formula	system	functional	spin multiplicity of the ground state
gaseous MoCl3Br⁻	anion of: bromotrichloromolybdenum	ωB97M-V//ωB97X-D3(BJ)	4
gaseous Nb(NH2)2⁺	cation of: diamidoniobium	ωB97M-V//ωB97X-D3(BJ)	3
gaseous Mn(CO)3	name: tricarbonylmanganese	ωB97M-V//ωB97X-D3(BJ)	4
gaseous GeEt⁻	anion of: ethylgermanium	ωB97M-V//ωB97X-D3(BJ)	3